Calculated properties

| Crystal | Space group | Case | Theory | Remark | Result |
|---|---|---|---|---|---|
| the Ru-rich antiphase boundary on (1 0 0) with displacement vector 1/2[1 -1 1] in CsCl-type RuAl | - | - | LAK + Landauer transport | the same calculation in r2SCAN missed its lab check on pure metals' clean boundaries | specific resistance (resistance × area) 3.93 fΩ m²; R̄ 83.2 %; area-normalised Landauer conductance, G/A 0.2115 ×10¹⁵ S/m² |
| gaseous Sn(OtBu)2 | - | name: bis(tert-butoxo)tin | ωB97X-D3(BJ) | - | shortest center-to-ligand Sn-O distance 1.957 Å; longest centre–ligand distance r_max(Sn–O) 1.984 Å; angle between two Sn–O bonds 97 degrees |
| monoclinic HfO2 | P21/c | hydrogen replacing oxygen, 3-fold O site, q = -1, relaxed with H off-center, no phonon–carrier scattering, defect density 1e20 cm⁻³ | PBEsol (partly with r2SCAN force constants) + T-matrix and Boltzmann transport | the same calculation in r2SCAN missed its lab check on dopants that give free carriers; the defect's scattering is probably a little low; the change in the bonds probably reaches beyond the atoms calculated; the host's anharmonic force constants fit less well than usual; rough, as an atom is too loosely held to be harmonic | mode-averaged phonon-defect scattering rate at ν = 1.5 THz 9.4 ns⁻¹; mode-averaged phonon-defect scattering rate at ν = 2 THz 54 ns⁻¹; mode-averaged phonon-defect scattering rate at ν = 3 THz 75 ns⁻¹; mode-averaged phonon-defect scattering rate at ν = 4 THz 70 ns⁻¹; mode-averaged phonon-defect scattering rate at ν = 6 THz 73 ns⁻¹; mode-averaged phonon-defect scattering rate at ν = 8 THz 84 ns⁻¹ |
| AlBr3⁻ + C2H4⁺ ion-pair channel of gas-phase AlBr3(C2H4) under electron impact | - | - | ωB97M-V//ωB97X-D3(BJ) | not checked against measurements | thermodynamic threshold (T = 0 K) 9.33 eV |
| Si-H bond cleavage in SiH(GeH3)2-H (SiGe cluster model) by aqueous OH⁻ | - | 3 additional explicit water molecules, 1 M etchant, associative mechanism | PBE0-D3(BJ)/SMD//B3LYP-D4 | this method missed its lab check; in ωB97M-V/SMD it lies below a neighboring minimum, so is no barrier from that side | G_rel of the 3rd TS (H transfer, T = 25 °C, zero at separated reactants) 52.9 kJ/mol |
| asymmetric 48.2° grain boundary (5 -7 1)/(-1 -1 1) (Σ15) in L12 Al3Li | - | - | DFT (PBEsol) | not checked against measurements | grain-boundary energy γGB 0.54 J/m^2 |
| amorphous Ga2O3 | - | Ga atom (bonded to 5 O at 1.81 to 2.30 Å) (the lower in coupling of 2 such), defect-free, quenched sample 1 | r2SCAN meta-GGA | such values missed their lab check; a learned potential made the glass | NQCC C_Q for Ga-71 -23.9 MHz; EFG asymmetry parameter η 0.58 |
| intermediate of the gas-phase ligand exchange Ti(N(CH3)2)4 + BH3 → TiH(N(CH3)2)3 + BH2N(CH3)2 | - | spin multiplicity 1, containing both the breaking and the forming bonds | r2SCAN-D4//ωB97X-D3(BJ) | not checked against measurements | enthalpy change from the free reactants at 298 K -186.6 kJ/mol |
| amorphous phase of In-Ga-Zn-O with 2:1:2 cation stoichiometry | - | O atom (bonded to 1 Ga and 3 Zn; 3.35 Å from the defect) at an O vacancy (charge 0; the missing O was bonded to 1 In and 3 Zn; nearest metals Zn at 1.5 Å, Zn at 1.6 Å, In at 2.0 Å, Zn at 3.1 Å and Ga at 3.6 Å) | HSE06 on r2SCAN geometries | such values missed their lab check; a learned potential made the glass | electric quadrupole coupling constant C_Q of the O-17 nucleus -3.43 MHz |
| amorphous InGaZnO4 (cooled at 3 K/ps) | - | O atom (bonded to 3 In and 1 Ga; 3.81 Å from the defect) at an O vacancy holding one H (charge -1; as H on metal; the missing O was bonded to 3 In; nearest metals In at 1.6 Å, In at 2.1 Å, In at 2.2 Å, Ga at 2.9 Å and Ga at 3.5 Å) | HSE06 on r2SCAN geometries | such values missed their lab check; a learned potential made the glass; metals trap two of the electrons, and in HSE06 such forms are almost never as stable as charge +1 | electric quadrupole coupling constant C_Q of the O-17 nucleus 2.41 MHz |
| HF2⁻-induced rupture of the Si–Cl bond of SiCl3-Cl in aqueous media | - | 3 additional explicit water molecules, 1 M etchant, associative mechanism | B3LYP-D4/C-PCM | this method missed its lab check | free energy rise between the two structures that determine the ωB97M-V barrier (25 °C) 55.7 kJ/mol |
| GaAs (space group F-43m) doped with 3.4×10²⁰ cm⁻³ S occupying 1.56% of the As sublattice | - | periodic dopants in charge state q = 0, undoped lattice parameters from r2SCAN, w/o SOC | LAK on r2SCAN geometries | not checked against measurements | dopant-induced shift of the lowest CBM sublevel -0.135 eV; Bloch spectral weight of the lowest-lying level of the split CB edge 76 %; energy of the second-lowest split conduction-band-edge level in the doped crystal relative to the undoped edge 0.148 eV; spectral weight of the second-lowest CBM-derived level 21 % |
| gaseous NbCl2 | - | name: niobium dichloride | r2SCAN-D4//ωB97X-D3(BJ) | the doublet is spin-contaminated, so the true gap may differ much | E_elec(S = 1/2) − E_elec(S = 3/2) 0.51 eV |
| formation of cyclo[CH2CH2CH2CHCH]* and H* from cyclo[CH2CH2CH2CH2CH]* on the CoSi2(110) facet with Co/Si termination | - | - | harmonic transition-state theory on optB88-vdW//rev-vdW-DF2 | the same calculation in rev-vdW-DF2 missed its lab check on barriers | log10(kf/s⁻¹) at 200 °C 5.7; log10(kf/s⁻¹) at 300 °C 7.0; log10(kf/s⁻¹) at 400 °C 8.0; log10 of the reverse rate constant in s⁻¹ at 300 °C, per site at unit coverages 5.5 |
| reaction Al(C2H5)2(dmap)* → Al(C2H5)2* + dmap* on Al/Ni-terminated NiAl(110) | - | dmap: 1-dimethylamino-2-propoxide | harmonic transition-state theory on RPBE//rev-vdW-DF2 | the reactant is unbound in this method, so this means little | log10(kf/s⁻¹) at 200 °C 7.4; log10(kf/s⁻¹) at 300 °C 8.4; log10(kf/s⁻¹) at 400 °C 9.2 |
| TiN(100) (clean surface) | - | butyltrihydroxysilane adsorbed, 1.16 nm² supercell, gas pressure 10 Pa | transition-state theory on optB88-vdW//r2SCAN+rVV10 | not checked against measurements | base-10 logarithm of the equilibrium fractional coverage of the intact adsorbate at 250 °C, without reactions -0.2 |